First-principles data

Formula & Space group & Theory & Result \\
\hline
NH4HPBr3 & P-1 & r2SCAN+D4 & decomposition energy (negative if stable) 34 meV per atom \\
MgF2·5H2O & Pbcn & r2SCAN+D3 & decomposition energy (negative if stable) 28 meV per atom \\
FeS & P321 & r2SCAN & decomposition energy (negative if stable) 59 meV per atom \\
V3NiB3 & Cmcm & r2SCAN & decomposition energy (negative if stable) 21 meV per atom; cohesive energy per atom 6.09 eV atom⁻¹; density of states at the Fermi level 0.41 per eV per atom \\